Formula; Case; Theory; Remark; Result
reaction Al(hfac)I* → AlI* + hfac* on Al/Cu-terminated η2-CuAl(001) (axes b < c < a); hfac: hexafluoroacetylacetonate; rev-vdW-DF2; this method puts whole depositions too far uphill; reaction energy (each species adsorbed separately) 0.86 eV
reaction Si2H6* → 2 SiH3* on Co/Si-terminated CoSi(100) precovered with 1.3 iPr-amd per nm²; 1.56 nm² cell, iPr-amd: N,N'-diisopropylacetamidinate; rev-vdW-DF2; "not checked against measurements; it may split as it lands"; reaction energy (each species adsorbed separately) -0.60 eV
surface reaction SiCl4* → SiCl3* + Cl* over IrSi(011), Si-terminated, axes b < a < c, with a preadsorbed P density of 10.2 per nm²; 1.57 nm² cell; optB88-vdW//rev-vdW-DF2; "not checked against measurements; the surface itself rearranges; the layer rearranges into a higher form than its reference, and a lower one may exist; an adsorbed state may be short-lived"; reaction energy (each species adsorbed separately) 0.15 eV
Al(CH2CHCH2)(C2H5)2(a) → Al(CH2CHCH2)(C2H5)(a) + C2H5(a) at the Al-terminated NiAl(100) surface; -; optB88-vdW//rev-vdW-DF2; this method puts whole depositions too far uphill; reaction energy (each species adsorbed separately) -0.66 eV
La2Si2O7 in the amorphous state; reaction Si-O + HCl → Si-Cl + H-O of one molecule with one Si-O bond, at one 1.61 Å bond picked for a low transition state, with the attacked Si bonded to 4 O, and the leaving O to 1 Si and 2 La at angles of 99° and 109° to the bond; r2SCAN+rVV10; "this method missed its lab check on reaction energies; a learned potential made the glass; other bonds change too; the search is unsure in glasses with a metal; the molecule falls apart with no barrier; the attacked bond doesn't fully break; includes a lasting rearrangement of the glass"; reaction energy (from the free gas and the empty glass, negative if favourable) 0.06 eV
TiO2 in the amorphous state; reaction Ti-O + HCl → Ti-Cl + H-O of one molecule with one Ti-O bond, lowest found in a search over such bonds; rev-vdW-DF2 on r2SCAN+rVV10 geometries; "the same calculation in r2SCAN+rVV10 missed its lab check on reaction energies; a learned potential made the glass; the search is unsure in glasses with a metal; the attacked bond doesn't fully break"; reaction energy (from the free gas and the empty glass, negative if favourable) -0.36 eV
elementary step CH3Br* → CH3* + Br* on β-Mo2N(001) (Mo/N termination); -; rev-vdW-DF2; not checked against measurements; reaction energy (each species adsorbed separately) -2.00 eV
the reaction AlH3Cl* → AlH3* + Cl* on Al/Ru-terminated RuAl(110); -; rev-vdW-DF2; this method puts whole depositions too far uphill; reaction energy (each species adsorbed separately) -0.35 eV
otherwise clean Ge(001)-2×1; "reaction C3H7* → H* + C3H6(g) (β-hydride elimination; the group's β H atom goes to a surface Ge atom that is two bonds from its site) at the two atoms of one dimer (Ge-C3H7 and Ge-H), 2.56 nm² cell"; r2SCAN+rVV10; not checked against measurements; "reaction energy (to the separated products) 1.88 eV; reaction energy (to the adsorbed products, before desorption) 1.05 eV; desorption energy of the gaseous product 0.83 eV"
the reaction MoH2Cp2* + O* → MoH2(Cp)* + cyclo[CH(O)CHCHCHCH]* on Mo(111); -; optB88-vdW//rev-vdW-DF2; "this method puts whole depositions too far uphill; an adsorbate's ring lies on the surface, and has nearly left its metal"; reaction energy (each species adsorbed separately) 0.83 eV
COOH* → CO* + OH* on aluminum-terminated D0₂₃-phase ZrAl3(110); -; rev-vdW-DF2; not checked against measurements; reaction energy (each species adsorbed separately) -0.83 eV
reaction TaHCp2* → TaH(Cp)* + (Cp)* on N-terminated ε-TaN(10-11); -; optB88-vdW//rev-vdW-DF2; "this method puts whole depositions too far uphill; an adsorbate's ring lies on the surface, and has nearly left its metal"; reaction energy (each species adsorbed separately) -0.67 eV
La2O3 in the amorphous state; reaction La-O + CH3OH → La-OCH3 + H-O of one molecule with one La-O bond, at one 2.41 Å bond picked as typical, with the attacked La bonded to 6 O, and the leaving O to 4 La at angles of 95°, 98° and 110° to the bond; rev-vdW-DF2 on r2SCAN+rVV10 geometries; "the same calculation in r2SCAN+rVV10 missed its lab check on reaction energies; a learned potential made the glass; other bonds change too; the search is unsure in glasses with a metal; the molecule falls apart with no barrier; the attacked bond doesn't fully break; the search may have missed a lower form"; reaction energy (from the free gas and the empty glass, negative if favourable) 0.81 eV
the reaction CN* → C* + N* on Ir(111) precovered with 5.8 N per nm²; 1.03 nm² cell; optB88-vdW//rev-vdW-DF2; not checked against measurements; reaction energy (each species adsorbed separately) 1.36 eV
reaction Sc(MeCp)2* + H* → Sc(MeCp)* + MeCpH* on Sc/Si-terminated ScSi(010) (axes c < a < b); MeCpH: 1-methylcyclopentadiene; rev-vdW-DF2; this method puts whole depositions too far uphill; reaction energy (each species adsorbed separately) 1.85 eV
elementary step CH3(ads) → CH2(ads) + H(ads) on CoAl(110) terminated by both Al and Co, at CH3 precoverage of 7.7 nm⁻²; 0.91 nm² cell; RPBE//rev-vdW-DF2; "not checked against measurements; the program warned about an electronic state"; reaction energy (each species adsorbed separately) 0.21 eV